Calculated properties

Formula & Space group & System & Method & Mean NN distance [Å] & Slab thickness between the outermost nuclei [Å] & Closest atom–atom distance [Å] \\
\hline
tetragonal InSc$_2$YN$_4$(100) slab & I-4m2 & 11.6 Å film & PBEsol & 2.220 & 9.399 & 2.163 \\
Ag & R-3m & (11-20) surface, 7.1 Å film & r2SCAN & 2.817 & 5.649 & 2.810 \\
Cu3Au-type Au$_3$Pd(111) slab & - & 4.7 Å film & PBEsol & 2.800 & 2.428 & 2.800 \\
Sn2SSe & R-3m & (11-20) surface, 8.3 Å film & PBEsol & 2.668 & 6.352 & 2.631 \\
tetragonal NbTaC$_2$(110) slab & P4/mmm & 4.5 Å film & PBEsol & 2.131 & 2.267 & 2.115 \\
NaCl-type BiY(001) slab & - & 19.0 Å film & PBE & 3.131 & 16.15 & 3.059 \\
epsilon-CoSi(001) slab & - & 8.9 Å film & PBE & 2.310 & 7.343 & 2.289 \\
rhombohedral LuOF(0001) slab & R-3m & 18.6 Å film & r2SCAN & 2.265 & 16.91 & 2.221 \\
orthorhombic MoW(010) slab & Cmmm & 4.5 Å film & PBE & 2.583 & 2.140 & 2.517 \\
rhombohedral InCuSSe(11-20) slab & R3m & 6.0 Å film & PBE & 2.360 & 4.406 & 2.228 \\
trigonal Ga$_2$CO(11-20) slab & P3m1 & 5.0 Å film & PBE & 1.937 & 3.666 & 1.909 \\
rhombohedral GaInN$_2$(11-20) slab & R3m & 10.2 Å film & PBE & 1.980 & 8.904 & 1.878 \\
orthorhombic CuCsO(100) slab & Cmcm & 8.9 Å film & PBEsol & 2.219 & 5.880 & 1.832 \\
B20 MnSi(001) slab & - & 4.5 Å film & PBEsol & 2.335 & 3.000 & 2.305 \\
TiNbN2 & I41/amd & (001) surface, 4.3 Å film & r2SCAN & 2.134 & 2.416 & 2.119 \\
rock-salt TiN & Fm-3m & (110) surface, 7.4 Å film & PBEsol & 2.012 & 5.879 & 1.967 \\